Simulation summary

- interstitial O near the interface of amorphous Al2O3 on amorphous SiO2, 0.1 Å into the amorphous SiO2 from interface 2, bonded to 1 Al + 1 O at charge +1, bonded to 3 Al at charge -2: hybrid DFT (HSE06) (remark: one site in one model; not converged with the cell's size; this method missed its lab check) Et − Ev (+1/0), a-Al2O3 1.48 eV, EC − Et (+1/0, a-Al2O3) 3.96 eV, Et − Ev (+1/0), a-SiO2 1.96 eV, EC − Et (+1/0, a-SiO2) 5.51 eV